Computed values

r²SCAN ΔSCF on r²SCAN+rVV10 geometries run on clean (110)-oriented In₀.₅Ga₀.₅As surface, O atom (bonded to 2 H, and to Ga of the surface) of intact adsorbed H2O, at a coverage of 0.69/nm² (remark: not checked against measurements; the alloy is an ordered stand-in) finished: O 1s CLS relative to O coordinated to 2 H in an isolated H₂O molecule = -1.40 eV, initial-state term of ΔE_B(O 1s) relative to O attached to 2 H in H₂O gas = 2.08 eV, screening term in ΔE_B(O 1s) relative to O bound to 2 H in H₂O(g) = -3.48 eV
HSE06 ΔSCF on r²SCAN geometries run on amorphous In-Zn-O with In:Zn = 2:1, O atom (of a hydroxyl; neighbours Zn at 2.12 Å (which has 4 O), In at 2.17 Å (6 O), In at 2.30 Å (6 O); H at 0.979 Å; 0.98 Å from the defect) at interstitial H (charge -1; as a hydroxyl; nearest metals Zn at 2.5 Å, In at 2.5 Å, Zn at 2.5 Å, In at 2.9 Å and Zn at 3.1 Å) (remark: a learned potential made the glass; it may ionize in a larger cell; metals trap two of the electrons, and in HSE06 such forms are almost never as stable as charge +1; without the cell's charged background, about 0.2 eV higher per unit of positive charge) finished: O 1s core-level shift (CLS) from the mean O binding energy in the pristine film = 1.35 eV
r²SCAN ΔSCF on r²SCAN+rVV10 geometries run on hydroxylated (111)-oriented slab of bixbyite In₂O₃ with 3.4 bridged OH groups per nm², O atom (in C2H3O2; bonded to C, and to In of the surface; accepting an H bond from O) of reacted acetic acid (split into C2H3O2 (on In) and H (on O)), at a coverage of 0.56/nm² (remark: not checked against measurements; other products may be lower) finished: O 1s binding energy shift relative to O bonded to C in gas-phase AcOH = -1.80 eV, initial-state contribution to the oxygen 1s chemical shift from oxygen bonded to carbon in AcOH vapour = 0.23 eV, electronic relaxation part of the oxygen 1s XPS shift, referenced to O attached to C in AcOH vapour = -2.03 eV
r²SCAN ΔSCF run on W(110)/a-Al₂O₃/W(110) (+6.2 O/nm²), O atom (bonded to 4 Al at 1.83 to 2.09 Å; 4.0 Å from the defect's centre; 3.8 Å into the amorphous Al2O3 from the electrode's outer plane) at an O vacancy (3.8 Å into the amorphous Al2O3 from the electrode's outer plane) in a stack (remark: atoms' shifts narrowly missed their lab check; one small model of the interface; the stack has a lower, rebuilt form; includes a wider rearrangement of the stack; a lower structure may be missing; the shift's zero is unsure by a few tenths of an eV) finished: O 1s BE shift (reference: mean peak position in defect-free amorphous Al₂O₃, 3–5.5 Å from the metal) = 0.54 eV
r²SCAN ΔSCF run on amorphous In-Zn-O with In:Zn = 5:1, O atom (of a hydroxyl; neighbours Zn at 2.04 Å (which has 4 O), In at 2.25 Å (6 O), In at 2.37 Å (6 O); H at 0.969 Å; 0.97 Å from the defect) at interstitial H (charge +1; as a hydroxyl; nearest metals Zn at 2.3 Å, Zn at 2.3 Å, In at 2.5 Å, In at 2.6 Å and In at 2.7 Å) (remark: a learned potential made the glass; without the cell's charged background, about 0.2 eV higher per unit of positive charge) finished: O 1s core-level shift (CLS) from the mean O binding energy in the pristine film = 1.72 eV
HSE06 ΔSCF on r²SCAN+rVV10 geometries run on bare Si(111), with adatoms and rest atoms (2×2), O atom (in CO; bonded to C) of reacted CO (inserted into a surface Si-Si bond), coverage 0.65 per nm² (remark: not checked against measurements; the real surface's full reconstruction is left out; other products may be lower; less sure, as electrons probably drifted into a level that the hole pulls down) finished: O 1s binding energy shift relative to O bonded to C in gas-phase CO = -6.74 eV
LAK ΔSCF on r²SCAN geometries run on monoclinic HfO₂(001) film with Ti₃AlC(001) top and bottom electrodes, O atom (bonded to 3 Hf at 2.01 to 2.22 Å; 2.5 Å from the defect's centre; 4.9 Å into the monoclinic HfO2(001) from the electrode's outer plane) at F on O's site (2.7 Å into the monoclinic HfO2(001) from the electrode's outer plane) in a stack (remark: atoms' shifts narrowly missed their lab check; one small model of the interface; atoms move off their sites; the stack's own moments are left out; the shift's zero is unsure by a few tenths of an eV) finished: O 1s XPS chemical shift relative to the average binding energy 3–5.5 Å from the metal electrode in defect-free monoclinic HfO₂(001) = -0.40 eV
PBEsol ΔSCF on r²SCAN+rVV10 geometries run on α-cristobalite SiO2(101) with 4.9 single silanols per nm², O atom (in C2H3Cl2HfO2; bonded to C and Hf; one of 2 alike) of the adsorbed product of the step O-HfCl3* + AcOH → O-HfCl2(OAc)* + HCl (earlier: HfCl4 binds at O-H and loses Cl as HCl), coverage 0.61 per nm² (remark: not checked against measurements; the product may have lower forms) finished: O 1s binding energy shift relative to O bonded to C in gas-phase AcOH = -0.06 eV
r²SCAN ΔSCF run on hexagonal BN, O–Si defect pair (ON–SiB), at the measured lattice, charge 0, atom: O with 2 B at 1.44 Å and 1 Si at 1.91 Å, part of the defect (remark: such values missed their lab check) finished: O 1s BE shift referenced to the oxygen-on-nitrogen defect with charge +1 = -2.64 eV, O 1s initial-state CLS vs. O_N (q = +1) = -2.42 eV, final-state screening term in ΔE_B(O 1s) relative to O_N(q = +1) = -0.22 eV
r²SCAN ΔSCF run on amorphous Ga-Zn-O with Ga:Zn = 1:2, O atom (neighbours Zn at 1.82 Å (which has 3 O), Ga at 1.87 Å (4 O), Zn at 1.97 Å (4 O); 3.85 Å from the defect) at an O vacancy with one H 2.1 Å away (charge +1; as H on metal; the missing O was bonded to 3 Ga; the metals nearest to the vacant site are Ga at 1.9 Å, Ga at 2.2 Å, Ga at 2.4 Å, Zn at 2.6 Å and Zn at 2.7 Å) (remark: not checked against measurements; a learned potential made the glass; without the cell's charged background, about 0.2 eV higher per unit of positive charge) finished: O 1s core-level shift (CLS) from the mean O binding energy in the pristine film = 0.37 eV
r²SCAN ΔSCF on r²SCAN+rVV10 geometries run on amorphous Si3N4 with 4.3 F and 4.3 NH per nm², O atom (in O2; bonded to O) of reacted O3 (split into O (on N) and O2 (on Si)), coverage 0.86 per nm² (remark: not checked against measurements; one small patch, and a learned potential made the glass; the surface is metastable, as it has a lower form; other products may be lower; less sure, as electrons probably drifted into a level that the hole pulls down) finished: core-level O 1s binding-energy shift relative to O bonded to 2 O in gaseous O₃ = -10.68 eV, O 1s CLS, final-state (screening) term, relative to O bonded to 2 O in gaseous O₃ = -3.67 eV
r²SCAN ΔSCF on HSE06 geometries run on orthorhombic Hf₀.₅Zr₀.₅O₂(100)/amorphous SiO₂ stack, O atom (bonded to 2 Hf at 2.08 to 2.22 Å and 1 Zr at 2.11 Å; 4.0 Å from the defect's centre; 4.6 Å into the orthorhombic Hf0.5Zr0.5O2 from the interface) at interstitial H (charge -1; 4.2 Å into the orthorhombic Hf0.5Zr0.5O2 from the interface) in a stack (remark: atoms' shifts narrowly missed their lab check; one small model of the interface; the alloy is an ordered stand-in) finished: O 1s core-level binding-energy shift relative to the mean line inside the defect-free orthorhombic Hf₀.₅Zr₀.₅O₂ = -0.45 eV
HSE06 ΔSCF run on amorphous HfO2 on amorphous In3GaZn2O8, O atom (bonded to 1 O at 1.47 Å and 2 Hf at 2.16 to 2.20 Å; bonded to the added O; 0.1 Å into the amorphous HfO2 from the interface) at interstitial O (charge 0; 0.4 Å into the amorphous In3GaZn2O8 from the interface) in a stack (remark: atoms' shifts narrowly missed their lab check; one small model of the interface) finished: XPS binding-energy shift of O 1s from the same atom's defect-free value = 2.43 eV
r²SCAN ΔSCF on HSE06 geometries run on HfO₂ with an interfacial layer of SiO₂ on Si₀.₅Ge₀.₅(001) strained to match silicon, O atom (bonded to 1 Si at 1.61 Å and 2 Hf at 2.11 to 2.26 Å; 0.4 Å into the amorphous SiO2 from the SiO2/HfO2 interface nearest the channel's lower face) in a stack (remark: atoms' shifts narrowly missed their lab check; one small model of the interface; the alloy is an ordered stand-in) finished: O 1s BE shift (vs. mean line inside the a-SiO₂ on top of the channel) = -0.43 eV
r²SCAN ΔSCF run on amorphous In-Ga oxide (In:Ga = 3:1), O atom (neighbours In at 2.06 Å (which has 5 O), In at 2.14 Å (5 O), In at 2.14 Å (5 O)), defect-free, quenched sample 8 (remark: not checked against measurements; a learned potential made the glass) finished: O 1s core-level shift (CLS) from the mean O binding energy in the pristine film = -0.35 eV
r²SCAN ΔSCF on r²SCAN+rVV10 geometries run on hydroxylated (0001) slab of wurtzite ZnO (bridging OH: 5.6 nm⁻²), O atom (in HOZn; bonded to H and Zn, and to Zn of the surface) of the adsorbed product of the step O-ZnMe* + H2O → O-Zn(OH)* + CH4 (earlier: ZnMe2 binds at O-H and loses Me as CH4), at a coverage of 0.92/nm² (remark: not checked against measurements; the slab has an unscreened polarization field; the product may have lower forms) finished: O 1s CLS relative to O coordinated to 2 H in an isolated H₂O molecule = -5.19 eV, initial-state term of ΔE_B(O 1s) relative to O attached to 2 H in H₂O gas = -1.73 eV, screening term in ΔE_B(O 1s) relative to O bound to 2 H in H₂O(g) = -3.46 eV
r²SCAN ΔSCF on r²SCAN+rVV10 geometries run on bare hexagonal La₂O₃(0001) surface, surface O atom (bonded to 3 La, and to Si of the adsorbate; 0.6 Å above the adsorbate-free surface's top heavy atom) beside intact adsorbed SiMe2(NMe2)2, at a coverage of 0.83/nm² (remark: its lab check passed, but had no case like this; the substrate's O line converged slowly; a little less sure, as it converged slowly) finished: O 1s CLS relative to the substrate component = 1.32 eV, core-hole screening contribution to the O 1s BE shift relative to the substrate signal = 0.64 eV
PBEsol ΔSCF on r²SCAN+rVV10 geometries run on Ge(100)-(2×1) with two H atoms per dimer, one at each end, O atom (in OH; bonded to H, and to Ge of the surface) of reacted atomic O (turned into OH (with H from the slab, on Ge)), at a coverage of 0.78/nm² (remark: not checked against measurements; other products may be lower) finished: O 1s CLS relative to O coordinated to 2 H in an isolated H₂O molecule = -3.94 eV
PBEsol ΔSCF on HSE06 geometries run on SiO2 on Si(001), O atom (bonded to 2 Si at 1.62 Å with an angle of 131°; 3.7 Å from the defect's centre; 2.9 Å into the amorphous SiO2 from the interface) at a Si dangling bond (backed by three Si, a model of the Pb1 centre) with added F (charge 0; at the interface) in a stack (remark: atoms' shifts narrowly missed their lab check; one small model of the interface) finished: O 1s binding energy shift relative to the average inside the defect-free amorphous SiO₂ = -0.28 eV, O 1s ΔBE (initial-state part, ref. mean BE inside a-SiO₂ without the defect) = -0.11 eV, core-hole relaxation contribution to the O 1s chemical shift vs. the defect-free a-SiO₂ interior average = -0.17 eV
r²SCAN ΔSCF run on amorphous Ga-Zn oxide (Ga:Zn = 1:1), O atom (neighbours Ga at 1.83 Å (which has 4 O), Ga at 1.93 Å (4 O), Ga at 1.97 Å (4 O); 2.11 Å from the defect) at an O vacancy (charge +2; the missing O was bonded to 2 Ga and 1 Zn; nearest metals Ga at 1.8 Å, Zn at 2.5 Å, Ga at 2.6 Å, Ga at 2.7 Å and Ga at 3.4 Å) (remark: not checked against measurements; a learned potential made the glass; includes a lasting rearrangement of the glass; without the cell's charged background, about 0.2 eV higher per unit of positive charge) finished: O 1s core-level shift (CLS) from the mean O binding energy in the pristine film = 1.24 eV
HSE06 ΔSCF run on amorphous ZrO₂/amorphous Al₂O₃ heterostructure, O atom (bonded to 3 Zr at 2.02 to 2.65 Å; 5.3 Å from the defect's centre; 5.2 Å into the amorphous ZrO2 from the other interface) at an O vacancy (charge +2; 1.8 Å into the amorphous ZrO2 from the interface) in a stack (remark: atoms' shifts narrowly missed their lab check; one small model of the interface; includes a wider rearrangement of the stack) finished: O 1s binding energy shift relative to the average inside the defect-free amorphous ZrO₂ = 0.18 eV
r²SCAN ΔSCF run on amorphous In-Ga-Zn-O (In:Ga:Zn = 3:2:1), O atom (neighbours Ga at 1.81 Å (which has 4 O), Ga at 1.86 Å (5 O), In at 2.35 Å (6 O); 2.6 Å from the defect) at interstitial H (charge -1; as H on metal; nearest metals In at 1.8 Å, In at 1.9 Å, In at 2.7 Å, In at 3.0 Å and Zn at 3.2 Å) (remark: not checked against measurements; a learned potential made the glass; usually not the lowest form at this charge; without the cell's charged background, about 0.2 eV higher per unit of positive charge) finished: O 1s core-level shift (CLS) from the mean O binding energy in the pristine film = -0.03 eV
PBEsol ΔSCF on r²SCAN+rVV10 geometries run on hydroxylated m-HfO₂(001) slab with 7.6 bridge-bonded OH per nm² of surface, O atom (bonded to H and C; donating an H bond to O) of intact adsorbed acetylacetone (enol), at a coverage of 0.95/nm² (remark: not checked against measurements; at best metastable, as a reacted form is lower) finished: core-electron binding-energy shift of O 1s relative to O bonded to H and C in Hacac vapour = -0.74 eV
PBEsol ΔSCF on HSE06 geometries run on HfO₂-covered Si(001), O atom (bonded to 1 H at 0.97 Å, 1 Si at 1.76 Å and 1 Hf at 2.22 Å; bonded to the added H; 0.8 Å into the amorphous HfO2 from the interface) at an O vacancy with added H (charge +3; 0.5 Å into the amorphous HfO2 from the interface) in a stack (remark: atoms' shifts narrowly missed their lab check; one small model of the interface; includes a wider rearrangement of the stack; atoms move off their sites; the passivant doesn't stay bonded at the defect) finished: O 1s binding energy shift relative to the average inside the defect-free amorphous HfO₂ = 2.84 eV, O 1s ΔBE (initial-state part, ref. mean BE inside a-HfO₂ without the defect) = 2.36 eV, core-hole relaxation contribution to the O 1s chemical shift vs. the defect-free a-HfO₂ interior average = 0.48 eV
HSE06 ΔSCF run on amorphous ZrO2 on amorphous SiO2, O atom (bonded to 3 Zr at 2.00 to 2.39 Å; 1.6 Å from the defect's centre; 2.0 Å into the amorphous ZrO2 from the interface) at an O vacancy (charge +1; spin moment 1 μB; 2.8 Å into the amorphous ZrO2 from the interface) in a stack (remark: atoms' shifts narrowly missed their lab check; one small model of the interface; the mean of any spin-split line; includes a wider rearrangement of the stack; atoms move off their sites) finished: XPS binding-energy shift of O 1s from the same atom's defect-free value = -0.34 eV
HSE06 ΔSCF on r²SCAN geometries run on amorphous In-Ga-Zn-O (In:Ga:Zn = 1:3:6), O atom (neighbours Ga at 1.86 Å (which has 4 O), Ga at 1.89 Å (4 O), In at 2.17 Å (7 O); 3.36 Å from the defect) at an O vacancy (charge +2; the missing O was bonded to 1 Ga and 2 Zn; nearest metals Zn at 2.3 Å, Zn at 2.4 Å, Zn at 2.9 Å, Ga at 3.0 Å and Ga at 3.1 Å) (remark: not checked against measurements; a learned potential made the glass; includes a lasting rearrangement of the glass; without the cell's charged background, about 0.2 eV higher per unit of positive charge) finished: O 1s core-level shift (CLS) from the mean O binding energy in the pristine film = 0.62 eV
HSE06 ΔSCF run on amorphous Al₂O₃/amorphous InGaZnO₄ heterostructure, O atom (bonded to 1 Zn at 1.95 Å, 1 Ga at 1.97 Å and 1 In at 2.21 Å; 2.9 Å from the defect's centre; 5.4 Å into the amorphous InGaZnO4 from the interface) at interstitial O (charge -2; 6.4 Å into the amorphous InGaZnO4 from the interface) in a stack (remark: atoms' shifts narrowly missed their lab check; one small model of the interface; includes a wider rearrangement of the stack) finished: O 1s binding energy shift relative to the average inside the defect-free amorphous InGaZnO₄ = -1.06 eV
r²SCAN ΔSCF run on amorphous InGaZnO₄ quenched at 3 K/ps, O atom (neighbours Ga at 1.93 Å (which has 4 O), Zn at 1.93 Å (4 O), In at 2.10 Å (5 O), Zn at 2.34 Å (5 O); H at 2.04 Å; 1.78 Å from the defect) at an O vacancy with one H 3.7 Å away (charge -1; as H on metal; the missing O was bonded to 1 In, 1 Ga and 2 Zn; the metals nearest to the vacant site are Ga at 1.2 Å, Ga at 1.7 Å, Ga at 2.8 Å, Zn at 3.0 Å and In at 3.3 Å) (remark: not checked against measurements; a learned potential made the glass; it may ionize in a larger cell; metals trap two of the electrons, and in HSE06 such forms are almost never as stable as charge +1; without the cell's charged background, about 0.2 eV higher per unit of positive charge) finished: O 1s core-level shift (CLS) from the mean O binding energy in the pristine film = -0.72 eV
HSE06 ΔSCF on r²SCAN geometries run on amorphous In-Ga-Zn oxide (In:Ga:Zn = 2:3:1), O atom (of a hydroxyl; neighbours Ga at 1.87 Å (which has 4 O), In at 2.26 Å (5 O), In at 2.45 Å (5 O); H at 1.032 Å; 1.03 Å from the defect) at interstitial H (charge -1; as a hydroxyl; nearest metals Ga at 2.3 Å, Ga at 2.4 Å, In at 2.7 Å, In at 2.8 Å and In at 3.0 Å) (remark: a learned potential made the glass; metals trap two of the electrons, and in HSE06 such forms are almost never as stable as charge +1; includes a lasting rearrangement of the glass; without the cell's charged background, about 0.2 eV higher per unit of positive charge) finished: O 1s core-level shift (CLS) from the mean O binding energy in the pristine film = 1.36 eV
PBEsol ΔSCF on r²SCAN geometries run on HfSiO4 (I41/amd), B on Si's site next to Ti on Hf's site, charge -1, atom: O with 1 B at 1.52 Å, 1 Ti at 2.00 Å and 1 Hf at 2.15 Å, 1.5 Å from the defect (remark: such values missed their lab check) finished: O 1s BE shift vs. pristine crystal = -0.80 eV
r²SCAN ΔSCF run on amorphous Ga-Zn-O with Ga:Zn = 1:5, hydroxyl's O at interstitial H (charge -1; with two electrons trapped on metals) (remark: a learned potential made the glass; without the cell's charged background, about 0.2 eV higher per unit of positive charge; some sites may ionize in a larger cell; most sites include a lasting rearrangement of the glass; most sites are probably less stable than at charge +1) finished: O 1s XPS binding-energy shift from the element's mean in the defect-free film (30-site average) = 1.11 eV, minimum ΔE_B(O 1s) over 30 sites, referenced to the mean for O in the defect-free film = 0.43 eV, O 1s core-level binding energy shift relative to the O average in the defect-free film (maximum over 30 sites) = 1.95 eV, mean O 1s binding-energy shift of the 5 sites coordinated by 1 Ga and 1 Zn, referenced to the mean for O in the defect-free film = 1.07 eV, mean O 1s binding-energy shift of the 3 sites coordinated by 1 Ga and 2 Zn, referenced to the mean for O in the defect-free film = 1.44 eV, avg. ΔBE(O 1s) (20 sites bonded to 3 Zn, vs. mean O BE of the defect-free film) = 1.12 eV
r²SCAN ΔSCF on HSE06+D3(BJ) geometries run on a-HfO₂/ML-WSe₂, O atom (bonded to 4 Hf at 2.07 to 2.44 Å; 5.1 Å from the defect's centre; 3.0 Å into the amorphous HfO2 from the interface) at an O vacancy (charge 0; 6.4 Å into the amorphous HfO2 from the interface) in a stack (remark: atoms' shifts narrowly missed their lab check; one small model of the interface) finished: XPS binding-energy shift of O 1s from the same atom's defect-free value = -0.04 eV